{"formula": "gaseous cyclo[C(CH3)(SiCl3)CHCHCHCH]", "xc": "PBE0-D3(BJ)", "electric dipole moment [D]": 2.07, "HOMO energy level [eV]": -6.84, "calculated frontier orbital energy gap [eV]": 5.60, "zero-point vibration energy [kJ/mol]": 309.0, "absolute entropy at 298 K and standard pressure [J/(mol K)]": 436}
{"formula": "gaseous Hf(NH2)Cl3", "xc": "ωB97X-D3(BJ)", "dipole moment [D]": 2.76}
{"formula": "gaseous PtCpMe3", "xc": "PBE0-D3(BJ)", "dipole moment [D]": 1.57, "HOMO energy level [eV]": -6.34, "calculated E_LUMO − E_HOMO [eV]": 6.05, "zero point energy [kJ/mol]": 511.5, "S°_298 [J/(mol K)]": 453, "harmonic frequency of the strongest IR band [1/cm]": 3042}
{"formula": "gaseous Ir(CO)4", "case": "name: tetracarbonyliridium", "xc": "ωB97M-V without VV10//ωB97X-D3(BJ)", "dipole moment [D]": 0.00}
{"formula": "gaseous AlMe2(StBu)", "case": "name: (tert-butanethiolato)dimethylaluminium", "xc": "ωB97M-V without VV10//ωB97X-D3(BJ)", "dipole moment [D]": 1.67}
{"formula": "gaseous [MnCl2]2", "xc": "PBE0-D3(BJ)", "remark": "a ground state's spin is unsure", "dipole moment [D]": 0.02, "HOMO energy level [eV]": -8.27, "calculated E_LUMO − E_HOMO [eV]": 5.69, "zero point energy [kJ/mol]": 13.9, "S°_298 [J/(mol K)]": 420, "harmonic frequency of the strongest IR band [1/cm]": 420}
{"formula": "gaseous GeH3(OSiMe3)", "xc": "PBE0-D3(BJ)", "dipole moment [D]": 0.77, "HOMO energy level [eV]": -7.85, "calculated E_LUMO − E_HOMO [eV]": 7.54, "zero point energy [kJ/mol]": 363.8, "S°_298 [J/(mol K)]": 442, "harmonic frequency of the strongest IR band [1/cm]": 846}
{"formula": "gaseous Hf(NCO)(NMe2)3", "xc": "PBE0-D3(BJ)", "dipole moment [D]": 4.02, "HOMO energy level [eV]": -6.43, "calculated E_LUMO − E_HOMO [eV]": 6.02, "zero point energy [kJ/mol]": 675.3, "S°_298 [J/(mol K)]": 597, "harmonic frequency of the strongest IR band [1/cm]": 2342}
{"formula": "single gas-phase pair of neutral F and W atoms", "case": "for the lowest state found, signed by the polarity of the tungsten end", "xc": "scalar-relativistic r2SCAN", "electric dipole moment μ(r = 0.2 Å) [D]": -1.22, "electric dipole moment μ(r = 0.25 Å) [D]": -1.93, "electric dipole moment μ(r = 0.3 Å) [D]": -1.13, "electric dipole moment μ(r = 0.35 Å) [D]": 1.47, "electric dipole moment μ(r = 0.4 Å) [D]": 2.07, "electric dipole moment μ(r = 0.45 Å) [D]": -1.49}
{"formula": "gaseous VCl", "xc": "PBE0-D3(BJ)", "dipole moment [D]": 4.40, "HOMO energy level [eV]": -5.43, "calculated E_LUMO − E_HOMO [eV]": 3.07, "zero point energy [kJ/mol]": 2.4, "S°_298 [J/(mol K)]": 255, "harmonic frequency of the strongest IR band [1/cm]": 396}
{"formula": "gaseous Rh(C16H27)(C2H4)2 (C16H27 has SMILES Cc1c(C(C)C)c(C(C)C)[c-](C)c1C(C)C)", "case": "from the crystal with space group P21/c, 4 formula units per primitive cell", "xc": "rev-vdW-DF2", "dipole moment [D]": 2.17, "mean Rh–C bond distance [Å]": 2.198}
{"formula": "single gas-phase pair of neutral Mn and Co atoms", "case": "for the lowest state found, signed by the polarity of the cobalt end", "xc": "scalar-relativistic r2SCAN", "electric dipole moment μ(r = 0.25 Å) [D]": -0.29, "electric dipole moment μ(r = 0.3 Å) [D]": -0.22, "electric dipole moment μ(r = 0.35 Å) [D]": -1.80, "electric dipole moment μ(r = 0.4 Å) [D]": -2.49, "electric dipole moment μ(r = 0.45 Å) [D]": -1.26, "electric dipole moment μ(r = 0.5 Å) [D]": -1.32}
{"formula": "gaseous Co(MeCp)(cod)", "case": "cod: 1,5-cyclooctadiene", "xc": "PBE0-D3(BJ)", "dipole moment [D]": 0.40, "HOMO energy level [eV]": -5.42, "calculated E_LUMO − E_HOMO [eV]": 5.16, "zero point energy [kJ/mol]": 777.5, "S°_298 [J/(mol K)]": 473, "harmonic frequency of the strongest IR band [1/cm]": 3004}
{"formula": "gaseous RhOCl(CO)2", "xc": "ωB97X-D3(BJ)", "dipole moment [D]": 1.44}
{"formula": "an isolated pair of neutral Si and Os atoms", "case": "lowest electronic state found, positive if the Os end is positive", "xc": "scalar-relativistic r2SCAN", "electric dipole moment μ(r = 0.6 Å) [D]": 0.75, "electric dipole moment μ(r = 0.7 Å) [D]": 0.61, "electric dipole moment μ(r = 0.8 Å) [D]": 0.89, "electric dipole moment μ(r = 0.9 Å) [D]": 1.03, "electric dipole moment μ(r = 1 Å) [D]": 2.03, "electric dipole moment μ(r = 1.1 Å) [D]": 2.53}
{"formula": "gaseous ZrCpBr3", "case": "name: tribromo(cyclopentadienyl)zirconium", "xc": "ωB97M-V without VV10//ωB97X-D3(BJ)", "dipole moment [D]": 4.33}
{"formula": "gaseous WCl5(NH3)", "xc": "PBE0-D3(BJ)", "dipole moment [D]": 4.43, "HOMO energy level [eV]": -6.60, "calculated E_LUMO − E_HOMO [eV]": 2.38, "zero point energy [kJ/mol]": 120.9, "S°_298 [J/(mol K)]": 466, "harmonic frequency of the strongest IR band [1/cm]": 1259}
{"formula": "gaseous InBr3", "case": "name: indium tribromide", "xc": "ωB97M-V without VV10//ωB97X-D3(BJ)", "dipole moment [D]": 0.01}
{"formula": "gaseous HfCp(OtBu)3", "xc": "PBE0-D3(BJ)", "dipole moment [D]": 0.40, "HOMO energy level [eV]": -6.72, "calculated E_LUMO − E_HOMO [eV]": 6.42, "zero point energy [kJ/mol]": 1207.8, "S°_298 [J/(mol K)]": 759, "harmonic frequency of the strongest IR band [1/cm]": 1232}
{"formula": "gaseous AlCl2(OH)", "case": "name: dichloro(hydroxo)aluminium", "xc": "ωB97M-V without VV10//ωB97X-D3(BJ)", "dipole moment [D]": 1.58}
{"formula": "single gas-phase pair of neutral Ti and Sb atoms", "case": "for the lowest state found, signed by the polarity of the antimony end", "xc": "scalar-relativistic r2SCAN", "electric dipole moment μ(r = 2 Å) [D]": -4.14, "electric dipole moment μ(r = 2.2 Å) [D]": -5.00, "electric dipole moment μ(r = 2.4 Å) [D]": -5.31}
{"formula": "an isolated pair of neutral Be and Mg atoms", "case": "lowest electronic state found, positive if the Mg end is positive", "xc": "scalar-relativistic r2SCAN", "electric dipole moment μ(r = 0.6 Å) [D]": 3.00, "electric dipole moment μ(r = 0.7 Å) [D]": 2.77, "electric dipole moment μ(r = 0.8 Å) [D]": 2.34, "electric dipole moment μ(r = 0.9 Å) [D]": 1.99, "electric dipole moment μ(r = 1 Å) [D]": 1.76, "electric dipole moment μ(r = 1.1 Å) [D]": 1.62}
{"formula": "gaseous AlMeCl2(NHMe2)", "xc": "PBE0-D3(BJ)", "dipole moment [D]": 6.19, "HOMO energy level [eV]": -7.85, "calculated E_LUMO − E_HOMO [eV]": 7.18, "zero point energy [kJ/mol]": 355.8, "S°_298 [J/(mol K)]": 436, "harmonic frequency of the strongest IR band [1/cm]": 516}
{"formula": "gaseous BMe2Cl", "case": "name: chlorodimethylborane", "xc": "ωB97M-V without VV10//ωB97X-D3(BJ)", "dipole moment [D]": 1.59}
{"formula": "gaseous GaMe2(OH)", "case": "name: hydroxodimethylgallium", "xc": "ωB97M-V without VV10//ωB97X-D3(BJ)", "dipole moment [D]": 1.92}
{"formula": "gaseous PtH(CH3)2I", "xc": "ωB97X-D3(BJ)", "dipole moment [D]": 4.17}
{"formula": "single gas-phase pair of neutral N and Pd atoms", "case": "for the lowest state found, signed by the polarity of the palladium end", "xc": "scalar-relativistic r2SCAN", "electric dipole moment μ(r = 0.15 Å) [D]": -0.20, "electric dipole moment μ(r = 0.2 Å) [D]": 0.38, "electric dipole moment μ(r = 0.25 Å) [D]": 0.65, "electric dipole moment μ(r = 0.3 Å) [D]": 0.69, "electric dipole moment μ(r = 0.35 Å) [D]": 0.40, "electric dipole moment μ(r = 0.4 Å) [D]": -0.13}
{"formula": "gaseous Ni(PF3)2", "xc": "PBE0-D3(BJ)", "dipole moment [D]": 1.82, "HOMO energy level [eV]": -6.92, "calculated E_LUMO − E_HOMO [eV]": 4.81, "zero point energy [kJ/mol]": 54.5, "S°_298 [J/(mol K)]": 440, "harmonic frequency of the strongest IR band [1/cm]": 850}
{"formula": "single gas-phase pair of neutral Kr and Ir atoms", "case": "for the lowest state found, signed by the polarity of the iridium end", "xc": "scalar-relativistic r2SCAN", "electric dipole moment μ(r = 1.4 Å) [D]": 0.27, "electric dipole moment μ(r = 1.5 Å) [D]": 0.07, "electric dipole moment μ(r = 1.6 Å) [D]": -0.20, "electric dipole moment μ(r = 1.8 Å) [D]": -0.28, "electric dipole moment μ(r = 2 Å) [D]": -0.93, "electric dipole moment μ(r = 2.2 Å) [D]": -1.48}
{"formula": "an isolated pair of neutral Ti and Pb atoms", "case": "lowest electronic state found, positive if the Pb end is positive", "xc": "scalar-relativistic r2SCAN", "electric dipole moment μ(r = 0.3 Å) [D]": 2.18, "electric dipole moment μ(r = 0.35 Å) [D]": 2.25, "electric dipole moment μ(r = 0.4 Å) [D]": -0.44, "electric dipole moment μ(r = 0.45 Å) [D]": -1.00, "electric dipole moment μ(r = 0.5 Å) [D]": -1.51, "electric dipole moment μ(r = 0.6 Å) [D]": -4.25}
{"formula": "gaseous GeH3Et", "xc": "PBE0-D3(BJ)", "dipole moment [D]": 0.87, "HOMO energy level [eV]": -8.27, "calculated E_LUMO − E_HOMO [eV]": 8.06, "zero point energy [kJ/mol]": 232.0, "S°_298 [J/(mol K)]": 311, "harmonic frequency of the strongest IR band [1/cm]": 2132}
{"formula": "gaseous SO2I2", "case": "name: diiododioxosulfur", "xc": "ωB97M-V without VV10//ωB97X-D3(BJ)", "dipole moment [D]": 2.76}